Au₄Ga₃ in I4/mmm, no. 139, (001) slab, Ga-terminated, with Au beneath | r²SCAN | work function 4.48 eV
Al₈Fe₄Gd in I4/mmm, no. 139, (101) slab, Al-terminated, with Al and Fe₂Al₂ beneath and, on the other side, GdFe₂Al₂-terminated, with Al beneath | r²SCAN | surface energy γ̄ (mean of top and bottom surfaces) 1.84 J m⁻² | mean tensile surface stress averaged over in-plane directions 0.6 N/m
AsMgNa in P4/nmm, no. 129, (001) slab, Na-terminated, with As beneath | r²SCAN | surface energy 0.32 J m⁻²
Ca₂CrN₃ in P1̄, no. 2, (001) slab, N-terminated, with Ca beneath, from the bulk band edges | HSE06 | electron affinity 2.61 eV
AlCl₆I in P2₁, no. 4, Ti-for-Al substitution | r2SCAN+rVV10 with HSE06 band edges | zero-phonon line (ZPL) for hole capture at q = 0 1.75 eV | reorganisation energy λ for hole capture by a centre of charge 0 1.71 eV
CdZnTe2 in P-4m2, interstitial H, in the growth that favours it most | r2SCAN+rVV10 with HSE06 band edges | defect formation energy with E_F halfway between the VBM and CBM 2.10 eV
Ge7Si9 in Pm, P on Ge's site, site 1b at 0.38 0.5 1.0 | HSE06 (remark: further charges may be stable) | (+/0) thermodynamic transition level above the valence band edge 0.96 eV | (+/0) thermodynamic transition level below the conduction band edge 0.03 eV
BLaN₂ in P1̄, no. 2, (010) slab, N-terminated, with B beneath | r²SCAN | surface energy 1.43 J m⁻²
MgZnSi2P4 in I-4, (110) surface, ending in P over MgSi, from the bulk band edges | r²SCAN | ionization energy 5.39 eV
Al₄Ca in I4/mmm, no. 139, (101) slab, terminated by half a plane of Ca, with Al beneath | r²SCAN | work function 3.25 eV
2H-Se₂W in P6₃/mmc, no. 194, Re-for-W substitution, in the growth regime where the defect forms most readily | r2SCAN+rVV10 with HSE06 band edges | defect formation energy with E_F halfway between the VBM and CBM 0.74 eV
Sr₁.₈₃₃Ba₀.₁₆₇Ti₆O₁₃ in C2/m, no. 12, statistically disordered mixed crystal | r2SCAN+U | atomic volume 12.4 Å³/atom